Calculated properties

dissociative electron attachment to gas-phase IrOBr3 yielding IrBr3⁻ + O | B2GP-PLYP-D3(BJ)//ωB97X-D3(BJ) (remark: not checked against measurements; a ground state's spin is unsure) | thermochemical threshold energy at 0 K 1.13 eV
gaseous HfCl3(NC4H8), name: trichloro(pyrrolidino)hafnium | r2SCAN-D4//ωB97X-D3(BJ) (remark: not checked against measurements) | vertical ionization energy 8.69 eV | adiabatic ionization energy 8.01 eV | adiabatic electron affinity 0.60 eV | anion vertical detachment energy 1.68 eV
bis(hexafluoroacetylacetonato)palladium adsorbed on α-cristobalite SiO2(101) with 4.9 single silanols per nm², molecularly adsorbed at 0.61 per nm² | HSE06-D3//r2SCAN+rVV10 (remark: the same calculation in r2SCAN+rVV10 missed its lab check) | adsorption energy (negative if bound) -1.10 eV
neutral Kr atom interacting with a neutral I atom in vacuum, ΔE = E_pair − ΣE_atom, lowest electronic state identified | scalar-relativistic PBE0 (remark: not checked against measurements) | interaction energy (0.3 Å apart) 11128.8 eV | interaction energy (0.35 Å apart) 7613.5 eV | interaction energy (0.4 Å apart) 5275.4 eV | interaction energy (0.45 Å apart) 3740.7 eV | interaction energy (0.5 Å apart) 2747.5 eV | interaction energy (0.6 Å apart) 1594.7 eV